Calculated properties

Q: What does B2GP-PLYP-D3(BJ)//ωB97X-D3(BJ) give for the gas-phase dissociative electron attachment e⁻ + InMe(NH2) → InMe⁻ + NH2 (remark: not checked against measurements)?
A: The 0 K thermochemical threshold energy is 1.47 eV.

Task: estimate the transition-state theory on rev-vdW-DF2//r2SCAN+rVV10 result for RuO4 adsorbed on a full inhibitor layer of acetic acid (bound by AcOH → C2H3O2* + ½ H2; 7.6 per nm²), less one molecule per cell, on pristine Ru(0001) (A = 1.57 nm², P = 10 Pa) (remark: not checked against measurements; its electronic state is in doubt; with estimated vibrations).
Answer: common logarithm of the fraction of sites occupied by the intact molecule at equilibrium at 250 °C, disregarding reactions 0.0

Q: What does ωB97M-V//ωB97X-D3(BJ) give for the gas-phase dissociative ionization e⁻ + BMe3(NH3) → BMe3 + NH3⁺ + 2 e⁻ (remark: not checked against measurements)?
A: The 0 K thermochemical threshold energy is 10.63 eV.

Task: estimate the LAK on r2SCAN geometries result for an O atom (bonded to 1 In and 1 Ga at 1.79 to 2.06 Å) in amorphous In-Ga-Zn oxide (In:Ga:Zn = 2:3:1) (defect-free, quenched sample 2) (remark: such values missed their lab check; a learned potential made the glass; the sign means little, as η is near 1).
Answer: ¹⁷O quadrupole coupling constant (C_Q) -5.37 MHz

Task: estimate the PBE0-D3(BJ) result for the gas-phase reaction Ta(tBu)Cl4 → TaHCl4 + Me2C=CH2.
Answer: transition-state imaginary wavenumber (magnitude) 463 cm⁻¹, C-H distance of the breaking bond at the TS 1.590 Å, Ta-C distance of the breaking bond at the TS 2.638 Å and forming Ta-H bond length in the transition state 1.764 Å

Q: What does PBEsol ΔSCF on r2SCAN+rVV10 geometries give for an N atom (bonded to 2 C and Zr, and to Zn of the surface) of intact adsorbed Zr(NMe2)4 on bare amorphous InGaZnO4 (coverage 0.86 per nm²) (remark: not checked against measurements; one small patch, and a learned potential made the glass; partly dissociated, with a bond stretched by over 18%)?
A: The ΔEb(N 1s) vs. gas-phase Zr[N(CH3)2]4 (N bonded to 2 C and Zr) is 1.44 eV.

Q: What does RPBE + Boltzmann transport with electron-phonon scattering give for sudburyite (PdSb) in P63/mmc (remark: the same calculation in r2SCAN missed its lab check on Hall coefficients for a constant mean free path)?
A: The ordinary Hall coefficient for B ∥ a and ωcτ ≪ 1 at 295 K (RH < 0 for electrons) is -1.25 ×10⁻¹⁰ m³/C, the low-field ordinary Hall coefficient RH at 295 K for B ∥ c is -1.89 ×10⁻¹⁰ m³/C, the direction-averaged ordinary low-field Hall coefficient RH at 295 K (negative for electrons) is -1.46 ×10⁻¹⁰ m³/C and the phonon-limited Hall mobility at 295 K from direction-averaged transport coefficients is 9.1 cm² V⁻¹ s⁻¹.

Q: What does DD-PBE0 give for interstitial H in amorphous In-Ga-Zn-O with an In:Ga:Zn atomic ratio of 5:1:6 (sample #3 (162 atoms), Fermi level at the CBM, relative to ½H2) (remark: a learned potential made the glass; the activation energy is too high, to judge by measurements)?
A: The E_form,min + E_mig (long-range), charge +1 is 0.19 eV.

Q: What does ωB97M(2)//PBE0-D3(BJ) give for the gas-phase reaction Mo(NEtMe)6 → Mo(NHMe)(NEtMe)5 + C2H4 (remark: not checked against measurements)?
A: The enthalpy change of the reaction at 298 K is 73.8 kJ/mol.

Task: estimate the GGA-PBEsol result for the [1-11] step on the (110) surface of MoSi2 (C11b structure, unreconstructed, one layer high, from the vicinal (4 3 -1) surface with terraces 13.7 Å wide, lowest-energy edge termination in PBEsol at midway chemical potentials, whose least coordinated atom is Si with 5 neighbours, stoichiometric) (remark: such dipoles came out smaller than the few measured ones).
Answer: step dipole moment per repeat unit (positive when it reduces the work function) -0.140 D

Task: estimate the transition-state theory on r2SCAN+rVV10 result for the reaction OH* + BuSH → SBu* + H2O (BuSH = butanethiol) on β-Si3N4(0001) with 6.0 OH and 6.0 NH per nm² (1.50 nm² cell, gas at 10 Pa) (remark: not checked against measurements; the slab has a lower form).
Answer: Arrhenius activation energy for desorption of the gaseous product at 250 °C 0.40 eV, log10 of the attempt frequency for desorption of the volatile product in s⁻¹ at 250 °C 16.1 and log10 of the rate coefficient for desorption of the gaseous product in s⁻¹ at 250 °C 12.2

Q: What does RPBE + a wind-force scattering model give for a single Cu self-diffusion hop by the vacancy mechanism in Al3Cu2 in P-3m1 (migration path of 2.85 Å, initial-to-final site vector (0.33, 0.67, 0.32) in crystal coordinates) (remark: the same calculation in r2SCAN missed its lab check; another atom leaves its site on the way; the jump passes through an intermediate minimum)?
A: The wind effective charge–resistivity product K for current along the hop direction (negative if the atom is pushed with the electrons) is -118 μΩ-cm.

Q: What does HSE give for Na on Al's site in YAl3N4 in Cm (an ordered alloy, on the 2a site with 4 N neighbours at a mean 1.95 Å) (remark: this charge state isn't settled)?
A: The Na–N nearest-neighbour bond length for charge +4 is 2.24 Å, the displacement of Na from the lattice site in charge state +4 is 1.70 Å, the Na–N nearest-neighbour bond length for charge 0 is 2.18 Å, the displacement of Na from the lattice site in charge state 0 is 0.61 Å, the Na–N nearest-neighbour bond length for charge -2 is 2.26 Å and the displacement of Na from the lattice site in charge state -2 is 0.09 Å.

Q: What does scalar-relativistic PBE0 give for an isolated neutral He–Cl atom pair (pair energy minus the sum of the isolated-atom energies, lowest state found) (remark: not checked against measurements)?
A: The potential energy of interaction with the atoms 0.25 Å apart is 579.0 eV, the potential energy of interaction with the atoms 0.3 Å apart is 411.3 eV, the potential energy of interaction with the atoms 0.35 Å apart is 298.6 eV, the potential energy of interaction with the atoms 0.4 Å apart is 218.7 eV, the potential energy of interaction with the atoms 0.45 Å apart is 161.2 eV and the potential energy of interaction with the atoms 0.5 Å apart is 119.7 eV.

Q: What does r2SCAN with semicore states give for an O atom (bonded to 4 In at 2.13 to 2.29 Å) (the lower in coupling of 2 such) in amorphous oxide with a metal composition of In:Ga:Zn = 4:1:1 (undefected host, quenched structure no. 4) (remark: such values missed their lab check; a learned potential made the glass)?
A: The ¹⁷O quadrupole coupling constant (C_Q) is -2.11 MHz.

Q: What does r2SCAN with half a core hole give for the O atom (of those within 4 Å) whose 1s level changes most at an O vacancy (charge 0) in amorphous In-Zn oxide (In:Zn = 1:3) (remark: such values missed their lab check; a learned potential made the glass; most sites may ionize in a larger cell; some sites aren't minima in HSE06; some sites include a lasting rearrangement of the glass)?
A: The O K-edge XANES centroid over 528–548 eV, mean of the 8 sites coordinated to 1 In and 3 Zn, with 1 eV broadening and energies calibrated to the measured ZnO peak is 538.52 eV, the site-averaged O K-edge XANES centroid for O coordinated by 4 Zn (3 sites, range 528–548 eV, broadening 1 eV, aligned to the experimental ZnO peak) is 538.66 eV, the site-averaged O K-edge onset shift ΔE_onset (16 sites, relative to the same atom in the defect-free cell) is -0.42 eV, the edge-onset shift ΔE in the O K-edge absorption spectrum versus the same atom in the defect-free host, lowest of 16 sites is -1.02 eV, the highest value over 16 sites of the oxygen K-edge X-ray absorption onset shift, referenced to the same atom without the defect is -0.05 eV and the 1σ scatter of the energy shift of the O K-edge XAS onset over 16 sites is 0.26 eV.

Task: estimate the rev-vdW-DF2 result for SiCl2I2(ads) → SiCl2I(ads) + I(ads) on Ni-terminated δ-Ni2Si(100) (axes b < a < c) (remark: the barrier may be too low, as DFT didn't follow the whole path).
Answer: length of the breaking Si-I bond in the transition state 2.84 Å, ν_imag of the transition state (magnitude, slab frozen) 40 cm⁻¹, net charge on the adsorbate at the saddle point (Bader partitioning) -0.28 e and ΔE_ZPE‡ for the forward reaction -0.03 eV

Q: What does rev-vdW-DF2//r2SCAN+rVV10 give for the reaction OH* + Hacac → acac* + H2O (Hacac = acetylacetone (enol)) on amorphous TiO2 surface with an OH density of 4.1 nm⁻² (1.46 nm² periodic slab model) (remark: not checked against measurements; one patch of a glass that a learned potential made)?
A: The energy change of reaction from isolated reactants to adsorbed products is -1.07 eV, the ΔEr for non-interacting reactants going to non-interacting products is 0.06 eV, the overall energy change from isolated reactants to isolated products (with annealing of the surface) is -0.35 eV and the reaction energy for desorption of the gaseous product is 1.12 eV.

Q: What does RPBE give for Ag substituting for Sc at the Σ5 (210)[001] symmetric tilt grain boundary in L12 Al3Sc (one solute atom per 1.12 nm²) (remark: not checked against measurements)?
A: The free-surface minus interface segregation energy per solute atom (Rice-Wang, negative = embrittling), with the most stable site on either fracture surface is -0.30 eV.

Q: What does HSE give for missing N atom near the interface of a Si4O5N2 film on Si(001) (in a-Si4O5N2 3.4 Å from interface 1, at a site bound to 3 Si, Fermi energy at the Si valence-band edge, against the isolated N2 molecule) (remark: one site in one model; not checked against measurements)?
A: The E_f (q = 0) is 3.45 eV and the E_f (q = -1) is 4.52 eV.

Q: What does rev-vdW-DF2 give for the reaction MoCp(CO)2(NO)* → MoCp(CO)2* + NO* on Mo(110) precovered with 11.4 H per nm² (periodic surface cell of 1.75 square nanometres) (remark: this method missed its lab check on clean surfaces' barriers; only an estimate, as no saddle converged)?
A: The TS energy vs. gas-phase reactant is -4.69 eV and the difference in gas-referenced transition-state energy between the covered and clean surfaces (covered − clean) is 0.94 eV.

Task: estimate the r2SCAN-D4/SMD//B3LYP-D4 result for the aqueous cleavage of the Si-N bond of Si(NH2)3-NHSi(OH)3 (a cluster model of silicon nitride) by HF with H3O⁺ (3 further explicit waters, etchant at 1 mol/L, its parts already together, associative path) (remark: this method missed its lab check; probably overstates the barrier, as another protonated group would leave first; another path, with a much lower barrier, may be taken instead; ωB97M-V's Si-N barriers are far below those from measured etch rates).
Answer: largest free energy barrier at 25 °C measured from the reactants or any preceding minimum 61.8 kJ/mol and common logarithm of the transition-state theory (TST) rate per bond per second with 1 molar pre-associated etchant at 25 °C 2.0

Q: What does rev-vdW-DF2 give for PH3* on Co(0001) (remark: this method missed its lab check on binding energies; some starts fell apart, so it may be short-lived)?
A: The free energy of adsorption with harmonic vibrational contributions at 200 °C and 10 Pa is -0.19 eV, the free energy of adsorption with harmonic vibrational contributions at 300 °C and 10 Pa is 0.03 eV and the free energy of adsorption with harmonic vibrational contributions at 400 °C and 10 Pa is 0.24 eV.

Task: estimate the r2SCAN+rVV10 result for Ru(EtCp)2 adsorbed on bare Cu(111) (intact molecule, surface coverage 0.67 nm^-2).
Answer: shortest adsorbate–surface C–Cu distance 2.64 Å, largest change in d(Ru–C) from the free to the adsorbed molecule 0.012 Å, largest change in d(C–H) from the free to the adsorbed molecule 0.012 Å and largest C-C bond length change, adsorbed minus free molecule 0.011 Å

Q: What does r2SCAN+rVV10 give for antipolar orthorhombic (Pbca) Hf0.5Zr0.5O2 with Si on 9.38% of the cation sites (stress-free, one quasi-random Zr15Hf14Si3O64 cell)?
A: The effective CN of Si is 4.5, the mean bond length around Si is 1.729 Å, the effective CN of Hf is 6.8, the mean bond length around Hf is 2.130 Å, the effective CN of Zr is 6.7 and the mean bond length around Zr is 2.141 Å.

Q: What does r2SCAN+rVV10 give for single Sr atom on freestanding monolayer h-BN with a tetravacancy (one B and its three nearest neighbours missing) (at the relaxed adatom position) (remark: this method missed its lab check)?
A: The d⊥ from the sheet mid-plane is 1.50 Å.

Task: estimate the GGA-PBEsol result for CInTi2 MAX phase (remark: not checked against measurements).
Answer: ρ₀λ product along a (constant mean free path approximation) 14.4 ×10⁻¹⁶ Ω m², ρλ along the c axis at constant λ 73.1 ×10⁻¹⁶ Ω m² and ρλ averaged over directions at constant λ 19.7 ×10⁻¹⁶ Ω m²

Q: What does r²SCAN give for a Fe substitutional on Ti in tetragonal BaO3Ti in P4mm (remark: the perfect host is probably unstable at 0 K)?
A: The Bader charge of the Fe atom in charge state +1 is 1.92 e, the Bader charge of the Fe atom in charge state 0 is 1.87 e, the Bader charge of the Fe atom in charge state -1 is 1.82 e and the Bader charge of the Fe atom in charge state -2 is 1.51 e.

Task: estimate the GGA-PBEsol result for a single Ru adatom on bare Si0.5Ge0.5(100), with buckled dimers (p(2×2)) (reactive adsorption included) (remark: the same calculation in r2SCAN+rVV10 missed its lab check; it reacts with the surface, and a lower structure may well be missing).
Answer: adatom adsorption energy vs. free atom, sign chosen so that positive means bound 5.97 eV

Q: What does r2SCAN on r2SCAN+rVV10 geometries give for an O atom (bonded to C and Al, and to Al of the surface) of intact adsorbed AlMe2(OiPr) on clean α-Al2O3(0001) (surface concentration Γ = 0.73 nm⁻²) (remark: at best metastable, as a reacted form is lower)?
A: The ground-state Bader charge of O is -1.42 e, the Bader atomic charge q(O) in the core-hole final state, hole charge counted is -0.82 e and the screening electrons gained by the adsorbate with the core hole (Bader count, which overstates charge transfer) is 0.15.

Task: estimate the ωB97M-V//ωB97X-D3(BJ) result for gaseous PEt (name: ethylphosphorus) (remark: not checked against measurements).
Answer: vertical IP 8.71 eV, adiabatic ionization potential 7.97 eV, vertical first electron affinity 0.70 eV, EA_adiab 0.77 eV and vertical detachment energy (VDE) of the anion 0.77 eV

Q: What does PBE0-D3(BJ) on r2SCAN+rVV10 geometries give for the reaction Sc-O + H2O → Sc-OH + H-O of one molecule with one Sc-O bond in a-Sc2O3 (at one 2.11 Å bond picked for a low transition state and for a low product, with the attacked Sc bonded to 6 O, and the leaving O to 4 Sc at angles of 101°, 104° and 113° to the bond) (remark: not checked against measurements; a learned potential made the glass; the search is unsure in glasses with a metal)?
A: The initial-state energy (molecule next to the bond) referenced to the free gas and the bare glass is -0.69 eV.